DFT results

Formula	Symmetry	System	Theory	Remark	Result
(110)-oriented Mo8 Ta1 surface	I4/mmm, No. 139	d$_{slab}$ = 6.7 Å	HISS	-	vacuum work function 4.77 eV
Al1 Hf3 Mn8	P3m1, No. 156	point defect V$_\text{Hf}^{0}$ (next to 4 Hf and 12 Mn), 36-site supercell	LDA	doubtful	total spin magnetic moment of the cell 0.007 Bohr magnetons
Na3 Pt10 Si5	R32, No. 155	point defect Au$_\text{Pt}$ (site 1 of 3), 1 of 20 replaced	rVV10	-	DOS near E$_{F}$ (about ±0.4 eV) 0.318 states/eV per atom
(010)-oriented La2 O1 S2 surface	Cmc2$_{1}$, No. 36	d$_{slab}$ = 15.3 Å	HSE06	-	surface energy 0.83 J/m^2
Ca2 Mg1 Pt2	-	(100)-oriented film, ≈9-Å-thick layer	HSE06	-	vacuum work function 3.20 eV
La3Se2S	P-3m1	neutral S vacancy, 24-atom cell, from the pure elements	PET-OMat-S (machine-learned potential)	-	E$_{form}$ 4.77 eV
Al1 B4 N5	I$\bar{4}$, No. 82	point defect V$_\text{N}^{0}$ (3-fold site), vs. pure elements, 30 atoms/cell	WC	doubtful: it includes the strain energy of another functional's geometry	E$_{form}$ 6.02 eV
(11$\bar{2}$0)-oriented C1 Ge4 Sn3 surface	P3m1, No. 156	d$_{slab}$ = 8.1 Å	HSE06	-	calculated band gap 0.00 eV
chalcopyrite AgAlS2	I-42d	Rh substituting for Al, 1 in 8	LDA	doubtful: it includes the strain energy of another functional's geometry	energy of substitution 3.94 eV
Fe1 Ga5 Ir6	C2/m, No. 12	point defect Ni$_\text{Ir}$ (next to 1 Fe and 7 Ga), 1 of 12 replaced	PBEsol	-	DOS near E$_{F}$ (about ±0.4 eV) 0.548 states/eV per atom; degree of spin polarisation around E$_{F}$ -36.03 %; total spin magnetic moment of the cell 7.324 Bohr magnetons; maximum site-projected spin moment 3.088 Bohr magnetons
Pt1 S3 Se1 Sn1	Cm, No. 8	-	HISS+SOC	doubtful	effective mass of electrons 0.72 m0
N5 Ti2 V1 Zr2	R$\bar{3}$m, No. 166	point defect Vac$_\text{Ti}^{0}$, 40-site supercell	r2SCAN	-	average outward displacement of the defect's nearest neighbors 0.075 angstrom; displacement d$_{max}$ of the most displaced host atom 0.219 angstrom